DFT results

Boltzmann equation in r²SCAN run on Eu2FeH6 (Fm-3m) (remark: without scattering by spins) finished: lattice thermal conductivity in its worst direction at 300 K by the Boltzmann equation in r2SCAN = 12.74 W/(m K), mean lattice thermal conductivity in r2SCAN at 300 K = 12.74 W/(m K)
Boltzmann equation in r²SCAN+rVV10 run on NbF4 (I4/mmm) (remark: without scattering by spins) finished: lattice thermal conductivity in its worst direction at 300 K by the Boltzmann equation in r2SCAN = 1.79 W/(m K), mean lattice thermal conductivity at 300 K by the Boltzmann equation in r2SCAN = 4.36 W/(m K)